{"formula": "ZrTi2Te", "sg": "Cmcm", "case": "(010) surface", "xc": "r²SCAN", "CO adsorption energy (r2SCAN) [eV]": -3.679}
{"formula": "BaPd2Sb", "sg": "Pnma, no. 62", "case": "(100) slab", "xc": "r²SCAN", "CO adsorption energy (r2SCAN) [eV]": -1.456}
{"formula": "Mg2Ir5AlB2", "sg": "P4/mbm, no. 127", "case": "(001) slab, slab: large", "xc": "r²SCAN", "CO adsorption energy (r2SCAN) [eV]": -2.68}
{"formula": "h-TiAl2", "case": "(131) slab", "xc": "r²SCAN", "CO adsorption energy (r2SCAN) [eV]": -2.077}
{"formula": "Dy4Ni3Ga", "sg": "Pmm2, no. 25", "case": "(001) slab", "xc": "r²SCAN", "CO adsorption energy (r2SCAN) [eV]": -2.30}
{"formula": "YPtGe", "sg": "Pnma", "case": "(101) surface", "xc": "r²SCAN", "CO adsorption energy (r2SCAN) [eV]": -1.577}
{"formula": "Zr3Pt4Sb4", "sg": "I-42m", "case": "(102) surface, slab: large", "xc": "r²SCAN", "CO adsorption energy (r2SCAN) [eV]": -1.705}
{"formula": "zirconium tin carbide MAX phase", "case": "(0001) slab", "xc": "r²SCAN", "CO adsorption energy (r2SCAN) [eV]": -3.18}